Calculations on Co replacing Pd (Co_Pd) in CaPdSi (P2_1/c) (1 in 8) with r2SCAN yield an electronic DOS in a window of about ±0.4 eV centered on the Fermi energy of 0.357 states/eV per atom.

With r2SCAN, we obtain for a neutral C interstitial in Hf3Nb3TiC7 (Cm) (42-atom cell) an electronic DOS in a window of about ±0.4 eV centered on the Fermi energy of 0.245 states/eV per atom.

Calculations on AsMo3P6SbW (Cm) with LDA yield an electronic DOS in a window of about ±0.4 eV centered on the Fermi energy of 0.227 states/eV per atom.

Calculations on NiPd2 (P-1) with r2SCAN yield an electronic DOS in a window of about ±0.4 eV centered on the Fermi energy of 0.833 states/eV per atom, a DOS spin polarization near EF of -55.97 % and a largest local spin magnetic moment μ_spin of 1.133 μB.